DFT results

| compound | symmetry | theory | remark | formation energy [eV per atom] |
|---|---|---|---|---|
| Zr3NiAgCuAl3 | P-6 | vdW-DF-C09 | - | -0.5 |
| Ag2Au2Al | C2/m, No. 12 | vdW-DF-cx | doubtful: it includes the strain energy of another functional's geometry | -0.2 |
| ScTaAg8 | P4/m, No. 83 | r²SCAN | - | 0.1 |
| FeCo4Mn | P3m1, No. 156 | AM05 | doubtful: it includes the strain energy of another functional's geometry | 0.1 |
| Mg5S4Te | I-4m2, No. 119 | LDA | - | -1.4 |
| NaAgTe | Cmme, No. 67 | r²SCAN | doubtful: it relaxed to a cell whose proportions differ from the given one's by over 8% | -0.5 |
| Na4Hg4TeSe3 | Cm, No. 8 | PBEsol | - | -0.5 |
| WTiZrSnS8 | P-1, No. 2 | PBEsol | - | -0.9 |
| V2PdN | P63/mmc | HSE06 | doubtful: it includes the strain energy of another functional's geometry | -0.8 |
| MAX-phase Zr2InN | - | MACE-MPA-0 (machine-learned potential) | - | -1.1 |
| YScCdAg | F-43m, No. 216 | PET-OMat-S (machine-learned potential) | - | -0.3 |
| TaRuCoAl | P4mm, No. 99 | HSE06 | doubtful: it includes the strain energy of another functional's geometry | -0.5 |
| HfTi2SiC4 | P3m1, No. 156 | r²SCAN | - | -0.3 |
| HfRhPt | P63/mmc, No. 194 | PET-MAD-S 1.6 (machine-learned potential) | - | -1.0 |
| In2S2BrI | Cm, No. 8 | LDA+SOC | doubtful: it includes the strain energy of another functional's geometry | -0.8 |
| TiHfAu | P-3m1 | PET-OMAD-S (machine-learned potential) | - | -0.2 |